Calculated properties

Fm-3m Ag(111) on I-42d CuAlSe2(103) / r2SCAN+rVV10 with HSE06 band edges (remark: this method failed a lab check: a barrier's change between two metals on one substrate) / Schottky barrier to the conduction band: 1.32 eV / Schottky barrier to the valence band: 0.989 eV
ThNiSn (110) (F-43m) contacted by palladium (110) (Fm-3m) / r2SCAN+rVV10 with HSE06 band edges (remark: this method failed a lab check: a barrier's change between two metals on one substrate) / Schottky barrier to the conduction band: 0.0107 eV / Schottky barrier to the valence band: 0.221 eV
MgAs4 (101) (P4_12_12) contacted by scandium arsenide (100) (Fm-3m) / r2SCAN+rVV10 with HSE06 band edges (remark: this method failed a lab check: a barrier's change between two metals on one substrate) / Schottky barrier to the conduction band: 1.03 eV / Schottky barrier to the valence band: 0.370 eV
Fm-3m Cu(100) on Fd-3m La2Sn2O7(100) / r2SCAN+rVV10 with HSE06 band edges (remark: this method failed a lab check: a barrier's change between two metals on one substrate) / Schottky barrier to the conduction band: 2.57 eV / Schottky barrier to the valence band: 1.88 eV
potassium lanthanum sulfide (0001) (R-3m) contacted by Ti2GaN (0001) (P6_3/mmc), fit 2 / r2SCAN+rVV10 with HSE06 band edges (remark: this method failed a lab check: a barrier's change between two metals on one substrate) / Schottky barrier to the conduction band: 3.10 eV / Schottky barrier to the valence band: 0.349 eV
Mg2NF (001) (I4_1/amd) contacted by ruthenium diboride (110) (Pmmn), fit 3 / r2SCAN+rVV10 with HSE06 band edges (remark: this method failed a lab check: a barrier's change between two metals on one substrate) / Schottky barrier to the conduction band: 1.17 eV / Schottky barrier to the valence band: 2.51 eV
single-layer palladium disulfide on a thallium (0001) electrode / r2SCAN+rVV10 with HSE06 band edges (remark: this method failed a lab check: a barrier's change between two contacts, against spectra) / Schottky barrier to the conduction band: 0.442 eV / Schottky barrier to the valence band: 1.80 eV
Cmcm Fe3Al2Si4(010) on Pnma SrV2O6(001) / r2SCAN+rVV10 with HSE06 band edges (remark: this method failed a lab check: a barrier's change between two metals on one substrate) / Schottky barrier to the conduction band: 0.556 eV / Schottky barrier to the valence band: 3.65 eV
silver aluminate (11-20) (P6_3/mmc) contacted by titanium (0001) (P6_3/mmc) / r2SCAN+rVV10 with HSE06 band edges (remark: this method failed a lab check: a barrier's change between two metals on one substrate) / Schottky barrier to the conduction band: 0.496 eV / Schottky barrier to the valence band: 2.38 eV
germanium dioxide (100) (P4_2/mnm) contacted by niobium nitride (10-10) (P-6m2) / r2SCAN+rVV10 with HSE06 band edges (remark: this method failed a lab check: a barrier's change between two metals on one substrate) / Schottky barrier to the conduction band: 0.997 eV / Schottky barrier to the valence band: 2.75 eV
bismuth/gallium phosphide (110) metal-semiconductor junction / r2SCAN with HSE06 band edges (remark: this method failed a lab check: a barrier's change between two contacts on one III–V crystal; this method failed a lab check: a barrier's change between two nitrides or other such compounds on Si or Ge) / Schottky barrier to the conduction band: 1.39 eV / Schottky barrier to the valence band: 0.849 eV
sodium iodide (100) (Fm-3m) contacted by tantalum nitride (100) (Fm-3m) / r2SCAN+rVV10 with HSE06 band edges (remark: this method failed a lab check: a barrier's change between two metals on one substrate) / Schottky barrier to the conduction band: 0.592 eV / Schottky barrier to the valence band: 3.88 eV
calcium fluoride (110) (Fm-3m) contacted by LaZn (110) (Pm-3m), fit 2 / r2SCAN+rVV10 with HSE06 band edges (remark: this method failed a lab check: a barrier's change between two metals on one substrate) / Schottky barrier to the conduction band: 1.46 eV / Schottky barrier to the valence band: 8.03 eV
scandium niobate (010) (P2/c) contacted by carbon (0001) (P6_3/mmc) / r2SCAN+rVV10 with HSE06 band edges (remark: this method failed a lab check: a barrier's change between two metals on one substrate) / Schottky barrier to the conduction band: 1.68 eV / Schottky barrier to the valence band: 3.45 eV
alumina (0001) (R-3c) contacted by Zr2InN (0001) (P6_3/mmc) / r2SCAN+rVV10 with HSE06 band edges (remark: this method failed a lab check: a barrier's change between two metals on one substrate) / Schottky barrier to the conduction band: 3.85 eV / Schottky barrier to the valence band: 4.34 eV
CaZn2As2 (0001) (P-3m1) contacted by PtTe (0001) (R-3m) / r2SCAN+rVV10 with HSE06 band edges (remark: this method failed a lab check: a barrier's change between two metals on one substrate) / Schottky barrier to the conduction band: 1.37 eV / Schottky barrier to the valence band: -0.160 eV